| Formula | System | Functional | Remark | Smallest distance between an ruthenium atom and any rhodium atom [angstrom] | q$_{Bader}$(Ru solute) [e] | Δδ$_n$ (normal expansion, relative to clean GB) [angstrom] |
|---|---|---|---|---|---|---|
| Ru-doped Σ3 (112)[1-10] symmetric tilt grain boundary of fcc Rh | solute in place of Rh, solute density per area 2.83 nm⁻² | r²SCAN | the solute's site lies off the boundary plane | 2.62 | 0.23 | -0.01 |